Computed values

| Formula | Symmetry | Case | Theory | Result |
|---|---|---|---|---|
| CaB₅O₈(OH)·H₂O | P2₁/c | Be dopant on a B site, crystallographic site 4e, x/a = 0.09, y/b = 0.15, z/c = 0.55 | HSE06 | transition level ε(0/−) measured from the VBM 1.23 eV; transition level ε(0/−) measured down from the CBM 6.10 eV |
| PdFeNi₂O₆ | R3 | (0001) face, terminated by Ni over 3 O | r2SCAN | mean surface energy γ 1.04 J m-2; mean tensile surface stress τ (in-plane average) -1.0 N/m |
| GdH₂Br | R3̄m | - | r2SCAN+rVV10 | mean atomic volume 16.1 Å^3/atom |
| Ca₂Ge₃O₈ | C2/m | Co dopant on a Ge site, Wyckoff position 2a (0, 0, 0) | r2SCAN with HSE06 band edges | PL FWHM (300 K, hole capture, initial charge -1) 0.57 eV |